First-principles data

crystal	space group	theory	V/N [Å^3/atom]
CsAl(SeO3)2	P63mc	GGA-PBE	18